{"formula": "amorphous In-Ga-Zn oxide (In:Ga:Zn = 4:2:3)", "case": "O atom (bonded to 1 In and 2 Ga; 3.89 Å from the defect) at interstitial H (charge +1; as a hydroxyl; nearest metals Zn at 2.5 Å, Zn at 2.5 Å, In at 2.5 Å, Ga at 2.8 Å and Ga at 2.8 Å)", "xc": "HSE06 on r2SCAN geometries", "remark": "such values missed their lab check; a learned potential made the glass", "quadrupole coupling C_Q of ¹⁷O [MHz]": 4.77}
{"formula": "fcc Rh Σ7(321)[1̄11] symmetric tilt GB with P solute", "case": "interstitial segregant, 1.23 atoms/nm² of boundary", "xc": "r2SCAN + Landauer transport", "remark": "this method missed its lab check on pure metals' clean boundaries; may not be converged", "specific resistance added to the clean boundary's [fΩ m²]": -0.018, "specific resistance [fΩ m²]": 0.485, "mean electron reflection probability [%]": 52.9, "Landauer conductance per area [×10¹⁵ S/m²]": 1.089}
{"formula": "alpha-Al₂O₃", "case": "P dopant on an Al site, charge -1, spin 1/2, about C3 symmetry, nucleus: Al with 6 O at 1.79 to 2.06 Å, 2.96 Å from the atom with the most spin, mean of 3 alike", "xc": "HSE06 hybrid DFT", "remark": "the isotropic part lacks core polarization", "isotropic ²⁷Al hyperfine coupling a [MHz]": 3.20, "axial ²⁷Al hyperfine coupling b (A∥ = a + 2b) [MHz]": 0.63}
{"formula": "rearranged form of bare β-Ga2O3(010), after replacing 10.2 O per nm² by S", "case": "surface area of 1.37 nm² per cell", "xc": "r2SCAN+rVV10", "remark": "a rebuilt layer, which a real surface needn't reach", "highest occupied level of the slab's upper half (relative to vacuum) [eV]": -6.74, "lowest unoccupied level of the slab's upper half (relative to vacuum) [eV]": -3.89}
{"formula": "C_Si + H near the 4H-SiC/SiO₂ interface (polar faces)", "case": "Si-face (0001) 4H-SiC under study at interface 1 with SiO₂, defect depth 0.8 Å in the 4H-SiC", "xc": "r2SCAN meta-GGA", "remark": "one site in one model; a metastable level in HSE06; the passivant doesn't stay bonded at the defect; includes a wider rearrangement of the stack; its depth differs with its charge; the same calculation in HSE06 missed its lab check", "transition level above valence band of 4H-SiC (+3/+2) [eV]": 0.45}
{"formula": "encounter complex in the gas-phase addition reaction of WOF₄ with SiH₂Cl₂ yielding W(SiH₂ClO)ClF₄", "case": "total electron spin 0", "xc": "ωB97X-D3(BJ)", "entropy at 298 K and 1 bar relative to the separated reactants [J/(mol K)]": -147.1, "total Hirshfeld charge on the first reactant's atoms [e]": -0.12}
{"formula": "non-crystalline In-Zn oxide of metal composition In:Zn = 1:3", "case": "In atom (bonded to 6 O at 2.12 to 2.26 Å), defect-free quenched configuration #4", "xc": "LAK on r2SCAN geometries", "remark": "such values missed their lab check, which had only other elements; a learned potential made the glass", "quadrupole coupling C_Q of ¹¹⁵In [MHz]": 161}
{"formula": "amorphous Si3N4 with 4.3 F and 4.3 NH per nm²", "case": "reaction F* + RuO4 → RuO4F* (bound by one of its O in the place of that F), 1.16 nm² cell", "xc": "r2SCAN+rVV10", "remark": "its edge-sharing tetrahedra may be unusually reactive; one patch of a glass that a learned potential made; the slab has a lower form", "length of the new Ru-F bond in the product [Å]": 2.03, "length of the new O-Si bond in the product [Å]": 1.65}
{"formula": "InP", "sg": "#216", "case": "tin on an indium site at a coherent twin boundary (CTB) on (111), rotation-type twin, total supercell charge +1", "xc": "PBEsol on rescaled r2SCAN geometries (VASP)", "remark": "not checked against measurements; uncertain by about 0.005 eV from the potential step across the fault", "segregation energy (on the site nearest the fault plane, negative if bound, from the side of the polar fault on which the guest's energy is lower) [eV]": 0.014, "segregation energy (on the lowest site near the fault, negative if bound, from the side of the polar fault on which the guest's energy is lower) [eV]": -0.002}
{"formula": "low quartz (SiO₂)", "case": "Li at an interstitial site paired with a N dopant on an O site, q = +1, point group C1", "xc": "HSE06 at r2SCAN's lattice", "mean distance from N to 2 Si neighbours (for the defect's N) [Å]": 1.725}
{"formula": "single gas-phase pair of neutral H and Cr atoms", "case": "lowest electronic state identified", "xc": "scalar-relativistic r2SCAN", "energy of the next electron configuration found above the lowest (0.07 Å apart) [eV]": 0.93, "energy of the next electron configuration found above the lowest (0.4 Å apart) [eV]": 0.90, "energy of the next electron configuration found above the lowest (0.45 Å apart) [eV]": 0.81, "energy of the next electron configuration found above the lowest (0.5 Å apart) [eV]": 0.73, "energy of the next electron configuration found above the lowest (0.6 Å apart) [eV]": 0.69, "energy of the next electron configuration found above the lowest (0.7 Å apart) [eV]": 0.83}
{"formula": "surface-hydroxylated anatase TiO₂(001) (4.7 OH_t/nm²)", "case": "surface O atom (bonded to H and 2 Ti, and to Ti of the adsorbate; 1.2 Å below the adsorbate-free surface's top heavy atom) beside the adsorbed product of the step O-Ti(OiPr)3* + H2O → O-Ti(OH)(OiPr)2* + iPrOH (earlier: Ti(OiPr)4 binds at O-H and loses OiPr as iPrOH), coverage 0.78 × 10¹⁴ cm⁻²", "xc": "r2SCAN+rVV10", "remark": "the real surface's full reconstruction is left out; the product may have lower forms", "bond length O-H [Å]": 0.97, "shortest bond length O-Ti [Å]": 2.13, "longest bond length O-Ti [Å]": 2.38, "bond length O-Ti (to the adsorbate) [Å]": 2.08}
{"formula": "wurtzite ZnO with Mg on 25% of the cation sites, with the dopants filling adjacent basal planes in turn", "case": "stress-free, Zn36Mg12O48 cell, single domain", "xc": "DFT-LDA", "remark": "not checked against measurements", "elastic constant C11 [GPa]": 218, "elastic constant C12 [GPa]": 132, "elastic constant C13 [GPa]": 115, "elastic constant C33 [GPa]": 213, "elastic constant C44 [GPa]": 40}
{"formula": "the aqueous cleavage of the Ga-N bond of Ga(OH)2(H2O)-NHGa(OH)2(H2O) (a cluster model of GaN) by NH2OH (by its O)", "case": "3 further explicit waters, etchant at 1 mol/L, a path on which the metal first binds the new group", "xc": "PBE0-D3(BJ)/SMD//B3LYP-D4", "remark": "this method missed its lab check; the metal has fewer neighbors than in many solids, so may react far more easily than its film; the metal may hold too few waters; ωB97M-V's barriers on metals are below measured ones; forms with a further bridge, which can be much lower, were left out", "Gibbs energy barrier at 25 °C (largest rise from the reactants or any minimum reached first) [kJ/mol]": 66.7, "log10 of the Eyring rate per bond in s⁻¹ (25 °C, 1 mol/L of etchant)": 1.1}
{"formula": "single O₂ molecule in an interstitial position in low-density (4.75 g/cm³) amorphous InGaZnO₄", "case": "void-adjacent site, q = 0 geometry: triplet O₂, no metal bond on one O, d(O–Zn) = 2.49 Å for the other, EF = E_CBM, referenced to gas-phase O₂", "xc": "r2SCAN meta-GGA", "remark": "a learned potential made the glass; not checked against measurements, and a related check on crystals missed; without dispersion; one site in one model", "formation energy (charge 0) [eV]": -0.20, "formation energy (charge -1) [eV]": -0.59, "formation energy (charge -2) [eV]": -0.36}
{"formula": "V_O in a-In-Ga-Zn-O (In:Ga:Zn = 3:1:1)", "case": "model 1 (168 atoms/cell), Fermi level at EC, reservoir ½O₂", "xc": "r2SCAN meta-GGA", "remark": "a learned potential made the glass; not checked against measurements", "formation energy at the most stable site (charge +2) [eV]": 1.52, "formation energy at the most stable site (charge 0) [eV]": 2.82}